Relaxed structures from a DFT study of interstitial Zn at the Sb core of the 90° Shockley partial in GaSb (F-43m)

They can include metastable forms and reference structures, such as a clean host or a free molecule. Learned potentials proposed many of the starting structures, and made any amorphous part.

The defect in the dipole's cell (Ga288Sb288Zn), relaxed in r2SCAN:
577
Lattice="21.2393 -21.3152 0.0118 23.7565 21.3152 -0.032 0 0 17.3492" pbc="T T T"
Sb 22.108 -18.212 0.023
Ga 24.585 -17.314 0.019
Sb 24.472 -14.658 0.009
Ga 19.472 -13.76 0.011
Ga 26.938 -13.729 0.002
Sb 11.878 -11.127 0.005
Sb 19.438 -11.097 0.006
Sb 26.899 -11.092 -0.002
Ga 21.946 -10.215 0.004
Sb 21.981 -7.554 0.007
Ga 31.888 -6.809 0.007
Ga 16.979 -6.662 -0.002
Ga 24.488 -6.664 0.005
Ga 9.314 -6.627 0.007
Sb 31.893 -4.195 0.013
Sb 9.225 -3.957 0.015
Sb 17.103 -3.997 -0.005
Sb 24.606 -4.006 0.015
Ga 4.174 -3.101 0.018
Ga 19.653 -3.123 0.004
Ga 27.116 -3.109 0.011
Sb 20.003 -0.474 0.004
Sb 27.375 -0.455 0.014
Ga 22.52 0.44 -0.003
Ga 29.892 0.406 0.014
Sb 22.84 3.09 -0.006
Sb 38.342 3.066 -0.018
Sb 15.51 3.226 -0.004
Ga 17.987 4.047 -0.006
Ga 25.36 3.998 -0.011
Ga 40.842 4.005 -0.011
Sb 18.064 6.681 -0.013
Sb 25.495 6.66 -0.013
Ga 20.554 7.542 -0.013
Ga 35.619 7.482 -0.025
Ga 28.014 7.552 -0.02
Sb 20.591 10.185 -0.017
Sb 28.063 10.217 -0.019
Ga 15.615 11.056 -0.015
Ga 23.072 11.098 -0.018
Ga 30.58 11.105 -0.025
Sb 15.601 13.694 -0.016
Sb 23.047 13.753 -0.018
Sb 30.562 13.776 -0.023
Ga 25.536 14.653 -0.018
Sb 25.437 17.311 -0.016
Sb 3.823 -0.441 0.112
Ga 8.599 0.435 0.079
Ga 1.299 0.456 0.066
Ga 14.937 0.666 0.338
Ga 12.652 0.661 1.344
Ga 33.493 0.387 1.747
Sb 13.232 -3.873 2.003
Sb 11.866 3.153 2.024
Sb 30.636 -11.073 2.143
Ga 35.593 -6.672 2.129
Ga 13.175 -6.567 2.091
Sb 35.576 -4.009 2.107
Ga 38.106 -3.285 2.129
Ga 15.856 -3.059 2.143
Sb 38.088 -0.656 2.111
Sb 34.22 2.983 2.117
Ga 36.889 3.771 2.146
Ga 29.163 3.98 2.123
Ga 7.031 4.065 2.125
Ga 14.281 4.143 2.127
Sb 36.87 6.506 2.143
Sb 29.275 6.652 2.138
Ga 31.822 7.509 2.114
Ga 9.419 7.61 2.101
Sb 16.859 10.186 2.146
Sb 31.86 10.203 2.131
Ga 19.347 11.056 2.145
Sb 19.321 13.695 2.136
Ga 21.786 14.626 2.147
Sb 21.684 17.281 2.146
Ga 24.151 18.188 2.15
Sb 18.36 -18.216 2.196
Ga 20.851 -17.309 2.194
Sb 20.733 -14.653 2.181
Sb 28.188 -14.608 2.154
Ga 15.632 -13.834 2.173
Ga 23.227 -13.763 2.176
Sb 15.639 -11.138 2.164
Sb 23.192 -11.105 2.172
Ga 10.621 -10.183 2.172
Ga 18.16 -10.23 2.177
Ga 25.682 -10.203 2.173
Ga 33.139 -10.245 2.164
Sb 18.205 -7.554 2.185
Sb 25.717 -7.55 2.174
Sb 33.136 -7.612 2.174
Sb 10.639 -7.481 2.169
Ga 20.731 -6.674 2.179
Ga 28.214 -6.666 2.166
Sb 5.472 -3.966 2.194
Sb 20.858 -4.009 2.191
Sb 28.32 -4.012 2.178
Ga 30.824 -3.15 2.178
Ga 23.384 -3.108 2.182
Ga 7.98 -3.025 2.228
Sb 23.668 -0.452 2.2
Sb 31.056 -0.493 2.199
Sb 16.4 -0.44 2.24
Ga 18.891 0.432 2.202
Ga 26.194 0.46 2.189
Ga 42.565 0.455 2.175
Sb 4.593 3.106 2.177
Sb 19.141 3.088 2.163
Sb 26.598 3.104 2.152
Ga 21.636 3.985 2.167
Sb 21.764 6.641 2.159
Sb 14.346 6.756 2.156
Ga 16.845 7.553 2.154
Ga 24.261 7.551 2.156
Sb 24.312 10.212 2.154
Ga 26.815 11.113 2.151
Sb 26.8 13.778 2.155
Ga 29.307 14.682 2.153
Sb 23.826 20.85 2.172
Zn 35.609 -0.432 2.281
Ga 5.104 0.463 2.271
Sb 7.689 -0.358 2.421
Sb 12.669 -0.385 3.871
Ga 12.08 -2.985 4.223
Ga 10.67 4.108 4.225
Sb 16.938 -14.697 4.343
Sb 24.478 -14.646 4.344
Ga 19.448 -13.789 4.346
Ga 26.959 -13.744 4.336
Sb 11.873 -11.139 4.335
Sb 19.429 -11.123 4.34
Sb 26.926 -11.089 4.334
Ga 14.381 -10.191 4.322
Ga 21.937 -10.229 4.339
Ga 29.413 -10.192 4.317
Sb 21.984 -7.567 4.34
Sb 14.408 -7.491 4.298
Sb 29.442 -7.544 4.33
Ga 24.487 -6.66 4.338
Ga 31.938 -6.675 4.335
Ga 9.397 -6.514 4.346
Sb 39.27 -4.163 4.323
Sb 24.616 -4.003 4.342
Ga 27.123 -3.098 4.34
Sb 27.416 -0.445 4.343
Sb 38.275 2.964 4.328
Sb 15.43 3.098 4.273
Sb 22.85 3.092 4.336
Sb 30.368 3.103 4.323
Sb 8.201 3.227 4.325
Ga 32.963 3.92 4.298
Ga 17.92 3.969 4.324
Ga 25.374 4.005 4.325
Ga 40.776 3.952 4.326
Sb 18.039 6.623 4.317
Sb 33.055 6.606 4.299
Sb 10.652 6.739 4.251
Sb 25.508 6.668 4.322
Ga 20.529 7.518 4.325
Ga 35.603 7.468 4.303
Ga 13.13 7.597 4.327
Ga 28.031 7.562 4.31
Sb 13.124 10.219 4.326
Sb 20.569 10.171 4.32
Sb 28.088 10.235 4.313
Ga 15.615 11.071 4.297
Ga 23.056 11.082 4.322
Ga 30.611 11.142 4.299
Sb 15.592 13.705 4.279
Sb 23.026 13.741 4.321
Sb 30.627 13.831 4.309
Ga 18.089 14.53 4.315
Ga 25.515 14.638 4.321
Sb 25.406 17.297 4.324
Ga 20.446 18.17 4.322
Sb 22.115 -18.207 4.362
Ga 24.594 -17.301 4.356
Ga 16.95 -6.63 4.351
Sb 17.041 -3.954 4.364
Sb 32.029 -4.025 4.35
Sb 9.423 -3.799 4.355
Ga 34.534 -3.196 4.425
Ga 4.134 -3.115 4.351
Ga 19.611 -3.104 4.355
Sb 3.763 -0.456 4.367
Sb 19.948 -0.452 4.437
Sb 41.445 -0.481 4.373
Ga 38.929 0.348 4.386
Ga 15.152 0.424 4.393
Ga 22.482 0.443 4.392
Ga 1.245 0.452 4.371
Ga 29.929 0.474 4.371
Ga 8.8 0.663 4.686
Sb 35.136 -0.637 4.818
Ga 11.08 0.649 5.694
Sb 37.603 -0.748 6.399
Sb 11.821 3.142 6.372
Ga 9.42 7.579 6.437
Sb 18.342 -18.238 6.529
Ga 20.836 -17.321 6.528
Sb 20.724 -14.663 6.517
Sb 28.178 -14.609 6.519
Ga 15.619 -13.838 6.501
Ga 23.221 -13.768 6.514
Sb 15.636 -11.143 6.487
Sb 23.19 -11.107 6.508
Sb 30.624 -11.099 6.479
Ga 10.622 -10.191 6.503
Ga 18.158 -10.243 6.504
Ga 25.682 -10.2 6.497
Ga 33.11 -10.248 6.497
Sb 18.214 -7.57 6.501
Sb 33.111 -7.625 6.501
Sb 10.638 -7.49 6.51
Sb 25.721 -7.545 6.503
Ga 35.619 -6.88 6.513
Ga 20.738 -6.681 6.506
Ga 28.218 -6.651 6.496
Ga 13.17 -6.572 6.485
Sb 5.445 -4.001 6.505
Sb 20.872 -4.019 6.506
Sb 28.326 -3.997 6.503
Sb 13.22 -3.877 6.475
Ga 38.036 -3.347 6.495
Ga 7.943 -3.053 6.503
Ga 23.4 -3.114 6.511
Ga 30.827 -3.122 6.512
Sb 23.732 -0.463 6.524
Sb 31.103 -0.47 6.522
Ga 26.239 0.466 6.517
Sb 34.194 3.006 6.486
Sb 4.589 3.116 6.513
Sb 19.115 3.08 6.503
Sb 26.591 3.114 6.501
Ga 36.849 3.79 6.472
Ga 14.305 4.006 6.46
Ga 21.627 3.973 6.5
Ga 29.135 4.01 6.498
Ga 7.038 4.07 6.519
Sb 36.856 6.516 6.474
Sb 21.757 6.635 6.496
Sb 14.328 6.656 6.478
Sb 29.265 6.674 6.489
Ga 16.817 7.523 6.474
Ga 24.26 7.537 6.493
Ga 31.803 7.547 6.465
Sb 16.846 10.164 6.463
Sb 24.307 10.199 6.489
Sb 31.851 10.227 6.473
Ga 19.336 11.041 6.492
Ga 26.812 11.092 6.484
Sb 19.314 13.683 6.496
Sb 26.788 13.756 6.484
Ga 21.779 14.624 6.493
Ga 29.293 14.652 6.474
Sb 21.682 17.28 6.498
Ga 24.15 18.193 6.501
Sb 23.849 20.858 6.545
Sb 35.611 -4.284 6.55
Ga 15.809 -3.02 6.555
Sb 7.35 -0.435 6.611
Ga 18.658 0.439 6.6
Ga 42.548 0.429 6.577
Ga 4.873 0.454 6.564
Sb 16.059 -0.358 6.743
Ga 33.604 0.385 6.665
Sb 11.075 -0.417 8.2
Ga 11.728 -3.014 8.547
Ga 29.403 -10.2 8.646
Sb 14.442 -7.537 8.631
Ga 34.45 -3.165 8.65
Sb 38.227 2.994 8.649
Ga 32.966 3.985 8.638
Ga 10.685 4.089 8.557
Sb 10.639 6.718 8.605
Sb 33.046 6.653 8.647
Ga 35.604 7.479 8.645
Ga 13.124 7.566 8.64
Sb 13.118 10.195 8.643
Sb 22.118 -18.216 8.693
Ga 24.591 -17.309 8.69
Sb 16.922 -14.7 8.675
Sb 24.478 -14.652 8.681
Ga 19.436 -13.789 8.68
Ga 26.944 -13.715 8.674
Sb 11.874 -11.13 8.675
Sb 19.423 -11.119 8.678
Sb 26.913 -11.073 8.67
Ga 14.392 -10.22 8.656
Ga 21.934 -10.225 8.675
Sb 21.981 -7.561 8.679
Sb 29.427 -7.558 8.66
Ga 16.977 -6.664 8.67
Ga 24.49 -6.661 8.675
Ga 31.92 -6.705 8.667
Ga 9.315 -6.629 8.678
Sb 31.989 -4.067 8.67
Sb 39.254 -4.127 8.688
Sb 9.228 -3.96 8.687
Sb 17.103 -3.998 8.669
Sb 24.618 -4.001 8.683
Ga 4.171 -3.107 8.692
Ga 19.652 -3.121 8.679
Ga 27.13 -3.092 8.674
Sb 34.923 -0.576 8.681
Sb 20.013 -0.472 8.685
Sb 41.207 -0.495 8.68
Sb 27.416 -0.439 8.695
Ga 38.541 0.326 8.701
Ga 1.293 0.448 8.749
Ga 22.536 0.44 8.687
Ga 29.931 0.472 8.687
Sb 8.264 3.111 8.657
Sb 22.846 3.091 8.675
Sb 30.381 3.109 8.668
Sb 15.512 3.226 8.67
Ga 40.762 3.94 8.65
Ga 25.37 3.995 8.678
Ga 17.988 4.054 8.665
Sb 18.062 6.688 8.655
Sb 25.499 6.656 8.668
Ga 20.552 7.548 8.663
Ga 28.019 7.545 8.668
Sb 20.585 10.192 8.664
Sb 28.065 10.211 8.66
Ga 15.632 10.982 8.655
Ga 23.07 11.096 8.658
Ga 30.581 11.099 8.652
Sb 15.624 13.597 8.655
Sb 23.041 13.751 8.659
Sb 30.564 13.77 8.65
Ga 18.072 14.55 8.666
Ga 25.533 14.646 8.658
Sb 25.433 17.304 8.661
Ga 20.433 18.185 8.662
Sb 3.819 -0.448 8.792
Ga 8.609 0.432 8.751
Ga 14.938 0.667 9.013
Ga 12.653 0.66 10.018
Sb 13.233 -3.87 10.675
Ga 33.589 0.401 10.666
Sb 11.865 3.15 10.699
Sb 18.355 -18.226 10.839
Ga 20.846 -17.312 10.848
Sb 20.729 -14.656 10.844
Sb 28.183 -14.615 10.824
Ga 15.631 -13.825 10.845
Ga 23.223 -13.764 10.843
Sb 15.64 -11.131 10.835
Sb 23.192 -11.105 10.841
Sb 30.622 -11.089 10.811
Ga 33.119 -10.267 10.826
Ga 10.623 -10.177 10.845
Ga 18.161 -10.227 10.848
Ga 25.683 -10.2 10.843
Sb 33.11 -7.64 10.829
Sb 10.641 -7.476 10.841
Sb 25.722 -7.547 10.843
Ga 35.612 -6.871 10.815
Ga 20.735 -6.671 10.849
Ga 28.219 -6.658 10.832
Ga 13.177 -6.563 10.761
Sb 35.586 -4.268 10.772
Sb 28.326 -4.004 10.84
Ga 15.858 -3.057 10.816
Ga 30.828 -3.132 10.833
Sb 31.11 -0.48 10.845
Ga 42.488 0.433 10.801
Sb 34.225 3.011 10.782
Sb 4.596 3.102 10.846
Sb 19.138 3.095 10.838
Ga 36.877 3.809 10.824
Ga 21.636 3.985 10.843
Ga 7.031 4.061 10.795
Ga 14.28 4.14 10.802
Sb 36.866 6.531 10.819
Sb 21.763 6.64 10.833
Sb 29.276 6.658 10.842
Sb 14.346 6.751 10.832
Ga 16.849 7.538 10.836
Ga 24.261 7.55 10.833
Ga 31.814 7.54 10.836
Ga 9.412 7.597 10.77
Sb 16.864 10.165 10.838
Sb 24.312 10.21 10.829
Sb 31.857 10.224 10.826
Ga 19.343 11.059 10.834
Ga 26.816 11.109 10.829
Sb 19.313 13.702 10.838
Sb 26.803 13.773 10.828
Ga 21.781 14.625 10.825
Ga 29.31 14.679 10.826
Sb 21.677 17.279 10.825
Ga 24.143 18.188 10.822
Sb 23.776 20.846 10.826
Sb 18.208 -7.551 10.856
Sb 5.477 -3.969 10.864
Sb 20.865 -4.005 10.861
Ga 38.005 -3.305 10.865
Ga 23.392 -3.104 10.85
Ga 7.985 -3.027 10.899
Sb 23.708 -0.451 10.885
Sb 16.4 -0.438 10.915
Ga 18.89 0.438 10.875
Ga 5.122 0.462 10.933
Ga 26.254 0.457 10.891
Sb 26.608 3.107 10.854
Ga 29.168 3.985 10.86
Sb 37.563 -0.695 11.036
Sb 7.703 -0.36 11.091
Sb 12.665 -0.384 12.546
Sb 34.993 -0.688 12.571
Ga 34.49 -3.28 12.935
Ga 12.081 -2.984 12.897
Sb 15.426 3.098 12.95
Ga 10.668 4.108 12.899
Sb 10.649 6.738 12.924
Sb 22.115 -18.205 13.018
Ga 24.594 -17.302 13.021
Sb 16.961 -14.668 13.007
Sb 24.476 -14.648 13.012
Ga 19.467 -13.773 13.013
Ga 26.957 -13.749 13.007
Sb 11.88 -11.114 13.011
Sb 19.439 -11.109 13.01
Sb 26.92 -11.096 13.005
Ga 14.391 -10.174 12.993
Ga 21.945 -10.221 13.009
Ga 29.407 -10.205 12.987
Sb 21.989 -7.56 13.01
Sb 29.429 -7.561 12.998
Sb 14.412 -7.478 12.97
Ga 24.492 -6.657 13.007
Ga 31.927 -6.703 12.994
Ga 16.956 -6.622 13.022
Ga 9.399 -6.512 13.022
Sb 31.976 -4.057 13.011
Sb 39.241 -4.105 13.042
Sb 24.619 -3.998 13.01
Sb 17.045 -3.948 13.037
Sb 9.425 -3.799 13.03
Ga 4.142 -3.114 13.017
Ga 19.616 -3.099 13.025
Ga 27.127 -3.099 13.006
Sb 3.775 -0.454 13.017
Sb 41.404 -0.475 13.019
Ga 1.262 0.457 12.993
Sb 38.329 3.029 12.973
Sb 22.848 3.091 13.013
Sb 30.448 3.093 13.037
Sb 8.198 3.227 12.999
Ga 33.061 3.917 12.99
Ga 17.915 3.968 13.003
Ga 25.369 4.007 13.011
Ga 40.825 3.983 12.971
Sb 18.036 6.621 13.005
Sb 33.081 6.61 13.001
Sb 25.505 6.671 13.002
Ga 20.527 7.511 13
Ga 35.622 7.502 12.984
Ga 13.127 7.597 12.999
Ga 28.026 7.569 13.001
Sb 13.121 10.219 12.993
Sb 20.573 10.162 12.995
Sb 28.088 10.241 12.995
Ga 15.625 11.037 13
Ga 23.057 11.081 12.996
Ga 30.608 11.158 12.988
Sb 15.608 13.663 12.994
Sb 23.032 13.739 12.991
Sb 30.627 13.842 12.989
Ga 18.077 14.569 13.013
Ga 25.52 14.639 12.99
Sb 25.416 17.297 12.986
Ga 20.438 18.176 12.997
Sb 27.498 -0.452 13.057
Sb 19.951 -0.448 13.106
Ga 15.148 0.424 13.067
Ga 22.487 0.442 13.059
Ga 38.889 0.39 13.059
Ga 30.059 0.451 13.059
Ga 8.803 0.664 13.36
Ga 11.079 0.651 14.373
Ga 35.303 0.478 14.915
Sb 11.818 3.145 15.049
Sb 34.526 3.056 15.096
Ga 14.302 4.01 15.137
Ga 37.049 3.974 15.141
Ga 31.809 7.549 15.147
Ga 9.422 7.584 15.11
Sb 18.363 -18.214 15.186
Ga 20.853 -17.311 15.192
Sb 20.733 -14.654 15.188
Sb 28.179 -14.606 15.192
Ga 15.696 -13.758 15.174
Ga 23.226 -13.771 15.186
Sb 15.67 -11.085 15.16
Sb 23.184 -11.113 15.182
Sb 30.63 -11.093 15.151
Ga 10.625 -10.185 15.182
Ga 18.189 -10.208 15.178
Ga 25.673 -10.221 15.171
Ga 33.121 -10.237 15.166
Sb 25.694 -7.572 15.178
Sb 33.118 -7.611 15.168
Sb 10.639 -7.485 15.189
Sb 18.229 -7.544 15.175
Ga 35.613 -6.789 15.169
Ga 20.751 -6.668 15.179
Ga 28.187 -6.709 15.169
Ga 13.172 -6.569 15.161
Sb 35.584 -4.162 15.154
Sb 28.249 -4.069 15.178
Sb 5.446 -3.993 15.18
Sb 20.88 -4.008 15.178
Sb 13.22 -3.874 15.151
Ga 30.733 -3.256 15.202
Ga 37.994 -3.178 15.189
Ga 23.408 -3.11 15.184
Ga 7.944 -3.05 15.177
Ga 15.809 -3.02 15.229
Sb 23.733 -0.46 15.19
Ga 4.868 0.457 15.226
Ga 26.24 0.466 15.18
Ga 42.642 0.467 15.152
Sb 4.582 3.119 15.185
Sb 19.11 3.076 15.179
Sb 26.604 3.112 15.175
Ga 21.619 3.97 15.172
Ga 29.16 3.994 15.181
Ga 7.034 4.072 15.193
Sb 21.755 6.63 15.169
Sb 36.946 6.643 15.152
Sb 14.325 6.661 15.155
Sb 29.273 6.664 15.166
Ga 16.816 7.524 15.166
Ga 24.254 7.541 15.167
Sb 16.846 10.166 15.17
Sb 24.308 10.203 15.163
Sb 31.855 10.23 15.152
Ga 19.34 11.033 15.162
Ga 26.809 11.102 15.16
Sb 19.329 13.674 15.156
Sb 26.789 13.764 15.158
Ga 21.792 14.625 15.161
Ga 29.293 14.662 15.151
Sb 21.703 17.282 15.155
Ga 24.17 18.197 15.16
Sb 23.909 20.866 15.172
Sb 31.124 -0.657 15.282
Sb 37.758 -0.507 15.252
Sb 7.348 -0.432 15.282
Ga 18.652 0.436 15.269
Sb 16.055 -0.358 15.415
Sb 33.7 -0.64 16.644
Sb 11.068 -0.415 16.88
Ga 34.299 -3.206 17.237
Ga 11.726 -3.012 17.225
Ga 10.683 4.096 17.234
Ga 14.398 -10.216 17.335
Ga 29.39 -10.235 17.325
Sb 29.389 -7.603 17.34
Sb 14.443 -7.533 17.309
Sb 39.277 -4.127 17.296
Sb 41.478 -0.463 17.309
Ga 39.006 0.474 17.309
Sb 30.428 3.044 17.312
Sb 8.261 3.116 17.333
Ga 33.057 3.879 17.257
Sb 33.079 6.586 17.278
Sb 10.641 6.728 17.281
Ga 13.126 7.579 17.317
Sb 13.12 10.213 17.32
Ga 18.087 14.552 17.306
Ga 20.459 18.181 17.316
Sb 16.967 -14.649 17.353
